lithium permanganate (space group Cmcm); r2SCAN; ω_max: 1046 cm^-1; zone-center wavenumber νLO of the highest longitudinal mode: 1046 cm^-1; ⟨ωph⟩: 419 cm^-1; Debye characteristic temperature from the first moment of the phonon spectrum: 804 K; widest gap in the phonon density of states: 467 cm^-1; vibrational zero-point energy: 77.9 meV/atom